At the r2SCANh level, AgCuIn2S4 [I-4] shows an enthalpy of formation of -0.64 eV/atom.
At the r2SCAN's bands fitted to HSE06's (with spin-orbit coupling) level, CoPTe [P213] (temperature: 600, bands: hse06, doping: 21) shows a HSE06+SOC band gap of the bands used (negative for band overlap) of 1.09 eV.
According to HSE, MgIn3SnP5 [C2221] has a calculated smallest direct gap of 1.68 eV.
At the r²SCAN level, Fe2Sn3Sb [Fmm2] shows a mean atomic volume of 19.8 A^3/atom.
At the r²SCAN level, La6MgIn [P4/mmm] (remark: the magnetic order is undecided) shows a highest magnetic moment on any atom of 0.20 Bohr magnetons, a volume magnetization μ0M of 0.01 T and a magnitude of the spin polarisation P at the Fermi energy of 4 %.
At the r²SCAN level, MgV2B6 [P6/mmm] shows a bulk modulus K of 227 GPa.
At the r²SCAN level, Au2In3Sn [P-4m2] shows an rms electron velocity at the Fermi level of 10.42 10⁵ m/s, a plasma frequency ωp along a of 6.31 eV, a plasma frequency along the b axis of 6.31 eV and an ωp,c of 6.08 eV.
According to r²SCAN, Sr6NiIn2 [P-62m] has a magnetization M of 0.00 μB per atom.
According to r2SCAN+D4, the (0001) surface of LiZrTe2 [P-3m1] has a surface energy per unit area of 0.47 J m⁻².
At the r2SCAN+U level, Li3Ti2O5 [C2/m] shows a mean atomic volume of 8.8 A^3/atom.
According to r²SCAN, Mg2ZnO3 [P-3m1] has an enthalpy of formation of -2.49 eV/atom.
At the r²SCAN level, Cu [Fm-3m] shows a ρph(300 K) along the best-conducting direction (r2SCAN, SOC-corrected where applicable) of 1.69 uOhm cm.
According to r²SCAN, MgZr2N3 [Immm] has a rigidity modulus of 162 GPa and a Young's modulus (Y) of 392 GPa.
According to r2SCAN+U, SrCu10O6 [P21/c] has an enthalpy of formation of -0.85 eV/atom.
According to phonons at Γ and the response to a field (r2SCAN), BeGeAs2 [I-42d] has a static dielectric constant used in AMSET of 12.2 and an effective polar optical phonon energy ħω_po of 34 meV.
According to r²SCAN, U2Mn2C3 [C2/m] has a mean atomic volume of 12.1 A^3/atom.
According to Slack's formula on r2SCAN's elastic constants, Be6Al6C3Se5S4 [P-4m2] has a Slack-model lattice thermal conductivity κL at 300 K of 10.7 W/(m·K).
According to r2SCAN+rVV10, NaCl-type lutetium bismuthide has a plasma frequency ωp along a of 2.37 eV, a plasma frequency along the b axis of 2.37 eV, an ωp,c of 2.37 eV and a highest Drude plasma frequency along any direction of 2.37 eV.
At the HSE level, chalcopyrite zinc silicon arsenide (carriers: holes) shows a minimum effective mass of holes over all directions at the HSE06 level of 0.29 m₀, a largest eigenvalue of the HSE06 hole effective mass tensor of 0.42 m₀, an assured DOS mass md* for holes from HSE06 of 0.34 m₀, a valence band complexity factor Nv*K* from HSE06 of 0.9, an assured hole Fermi surface complexity factor (HSE06) of 0.9 and a min[E_VB1(k) − E_VB2(k)] for the top two valence bands near the VBM (HSE06) of 0.05 eV.
According to Boltzmann equation in PET-MAD, on a structure that the potential relaxed and DFT didn't, ZnAlRhO4 [Imma] (temperature: 300) has a coherence fraction κC/κL at 300 K (MLIP, BTE) of 0.96 %, a proportion of heat-carrying phonon scattering due to 4-phonon interactions at 300 K (Peierls-Boltzmann equation, machine-learning force field) of 5.0 %, a κ-weighted median phonon MFP (MLIP, BTE, 300 K) of 161.7 nm, a lattice thermal conductivity along the a axis at 300 K from the Boltzmann transport equation with a machine learning interatomic potential of 31.94 W/(m·K), a lattice thermal conductivity along the b axis at 300 K from the Boltzmann transport equation with a machine-learning potential of 36.54 W/(m·K) and a κL along c at 300 K (MLIP-BTE) of 35.93 W/(m·K).
At the r2SCAN+rVV10 level, Y3N2 [R-3m] (remark: the magnetic order is undecided) shows a magnetization M of 0.03 μB per atom.
According to r²SCAN, ScCoH6 [R-3m] has a calculated E_gap of 0.86 eV.
At the r2SCAN+rVV10 level, Mg2HgTe3 [P3m1] shows a rigidity modulus of 13 GPa and a Young's modulus (Y) of 35 GPa.
At the r²SCAN level, Li6Ni3In5GaO15 [C2/c] shows a rigidity modulus of 78 GPa and a Young's modulus (Y) of 197 GPa.